{"formula": "Eu₃ZnNb₂O₉", "sg": "P-3m1, trigonal", "xc": "r2SCAN", "volume magnetization μ_0M [T]": 1.27}
{"formula": "BGO (Bi₄Ge₃O₁₂)", "xc": "GW (G₀W₀@r2SCAN)", "calculated energy band gap [eV]": 5.63, "measured": "band gap = 4.1 eV (eulytite, 298 K, approximate value)"}
{"formula": "Ba₂Fe(HP₂O₇)(P₂O₇)", "sg": "P1, triclinic", "xc": "r2SCAN+U", "volume magnetization μ_0M [T]": 0.21}
{"formula": "RbInUBr6", "sg": "P-31c", "xc": "r2SCAN+U shifted to the HSE06 gap", "calculated E_onset − E_g [eV]": 0.04, "direct-transition absorption onset at α = 10 × 10⁴ cm⁻¹ [eV]": 4.06, "α_dir(589 nm) [per μm]": 0.00, "ideal PCE at 0.5 μm absorber thickness (direct transitions only) [%]": 7.2}
{"formula": "Zr₂NbBi", "sg": "P4/mmm, tetragonal", "xc": "r2SCAN", "magnitude of the Nb quadrupole coupling constant [MHz]": 93.0, "highest Nb NQR frequency [MHz]": 15.5, "V_zz(Bi) [×10²¹ V/m²]": 14.2, "electric field gradient asymmetry η at the bismuth nucleus": 0.00, "magnitude of the Bi quadrupole coupling constant [MHz]": 145, "highest Bi NQR frequency [MHz]": 24.1}
{"formula": "C13H11CuN3O6", "sg": "P-1", "xc": "r2SCAN+rVV10", "m*_DOS (electrons) [mₑ]": 14, "effective density of states at the conduction band edge at 300 K [cm^-3]": 1.4e+21, "energy offset of the next same-spin conduction band [eV]": 0.00, "ΔE from CBM to opposite-spin CBM [eV]": 0.64, "effective mass (holes) [mₑ]": 36, "valence band DOS mass [mₑ]": 9.8}
{"formula": "NiPdSe₃", "sg": "P2₁/m, monoclinic", "xc": "r2SCAN", "ε_2 at 3 eV excluding the intraband (Drude) term": 9.5, "ε_2 at 5 eV excluding the intraband (Drude) term": 5.0}
{"formula": "Ag₂AuSbSe₄", "sg": "I-4, tetragonal", "xc": "r2SCAN+rVV10", "reflectivity at 450 nm [%]": 37, "reflectivity at 550 nm [%]": 31, "reflectivity at 633 nm [%]": 26, "reflectivity at 650 nm [%]": 25}